- Ta4MoC4 (I4/m), (001) surface, slab: large: r2SCAN energy of hydrogen adsorption with the regularized-restored SCAN (r²SCAN) functional -0.45 eV
- VAgRb2Te4 (Fddd, No. 70): r2SCAN calculated smallest valence-to-conduction band separation at the same k-point 1.00 eV
- Sn6SiO8 (F-43m, No. 216): HSE06 calculated smallest valence-to-conduction band separation at the same k-point 2.62 eV, calculated electronic band gap Eg with SOC included 2.25 eV, density ρ 5.16 g cm⁻³, ΔE vs. competing phases 54 meV atom⁻¹
- InZnBa (C2/m, No. 12): r2SCAN modulus of rigidity 13 GPa, Young's modulus E 32 GPa
- Cu2GeSe3 (Cc, No. 9): r2SCAN modulus of rigidity 30 GPa, Young's modulus E 77 GPa
- Ta2Ni3Si (P63/mmc), (11-22) surface: r2SCAN (remark: on (11−22), with the saddle 0.76 eV below the gas) ΔE‡_diss from H2O(g) (r²SCAN) 0.00 eV
- Sr16Co7ScNb8O48 (Fm-3m): r2SCAN+U atomic volume 11.9 Å3/atom
- ordered Ba0.25Sr0.75O (Pm-3m, No. 221): r2SCAN calculated bandgap energy 2.93 eV